DFT (r2SCAN) run on O/Ir(111) (fcc Ir) at 12.7 O atoms/nm² after random deposition and annealing, mean of 2 samples, 102 Å² surface cell (remark: some of the deposited atoms didn't stay) finished: mean interatomic distance of bonded Ir–O pairs linking added atoms and substrate = 2.00 angstrom